Computed values

Within PBEsol, a single W adatom on Mo(110) with Au in a quarter of its top layer (remark: not checked against measurements; the adatom is metastable, as it's lower once it enters or rearranges the surface; the added element's arrangement is assumed) is found to have an activation energy for adatom hopping along the easiest direction of 1.506 eV and an activation energy for adatom exchange with a surface atom of 0.924 eV.

Within RPBE, a single Zn adatom on Au(100) (remark: the same calculation in r2SCAN+rVV10 missed its lab check on barriers) is found to have an activation energy for adatom hopping along the easiest direction of 0.475 eV and an activation energy for adatom exchange with a surface atom of 0.120 eV.

Within PBEsol, a single Ag adatom on monolayer MoS2 under 3% of biaxial tension (remark: the same calculation in r2SCAN+rVV10 missed its lab check on barriers) is found to have an activation energy for adatom hopping along the easiest direction of 0.080 eV.

Within PBEsol, one Pt adatom on graphene stretched biaxially by 1.5% (remark: the same calculation in r2SCAN+rVV10 missed its lab check on barriers) is found to have an activation energy for adatom hopping along the easiest direction of 0.155 eV.

Within r2SCAN+rVV10, a single Cr adatom on bare InP(110) (remark: this method missed its lab check on barriers; the adatom is metastable, as it's lower once it enters or rearranges the surface; it may sink or react before it hops; it lies within the top layers, so is no ordinary adatom) is found to have an activation energy for adatom hopping along the easiest direction of 0.378 eV.

a single silicon atom on the (0001) face of rhenium was studied in PBEsol (remark: the same calculation in r2SCAN+rVV10 missed its lab check on barriers), where its activation energy for adatom hopping along the easiest direction equals 0.223 eV.

an isolated Au adatom on strained W(110) (in-plane εxx = εyy = −1.5%) was studied in r2SCAN+rVV10 (remark: not checked against measurements), where its activation energy for adatom hopping along the easiest direction equals 0.262 eV.

Within r2SCAN+rVV10, a single Pt adatom on bare wurtzite ZnO(10-10) (remark: this method missed its lab check on barriers; the adatom is metastable, as it's lower once it enters or rearranges the surface) is found to have an activation energy for adatom hopping along the easiest direction of 0.527 eV.

a single Co atom adsorbed on a pseudomorphic Ag bilayer on Pt(111) was studied in RPBE (remark: not checked against measurements; the added element's arrangement is assumed), where its activation energy for adatom hopping along the easiest direction equals 0.010 eV.

Within r2SCAN+rVV10, an isolated Al adatom on strained Ru(0001) (in-plane εxx = εyy = −1.5%) (remark: not checked against measurements; the program warned about an electronic state) is found to have an activation energy for adatom hopping along the easiest direction of 0.170 eV.

a single Mo adatom on C-covered Ir(111) (θ_C = 0.25 ML) was studied in PBEsol (remark: not checked against measurements; the added element's arrangement is assumed), where its activation energy for adatom hopping along the easiest direction equals 1.843 eV.

Within r2SCAN+rVV10, a single Ti adatom on Ti(0001) under 1.5% of biaxial tension (remark: not checked against measurements) is found to have an activation energy for adatom hopping along the easiest direction of 0.252 eV.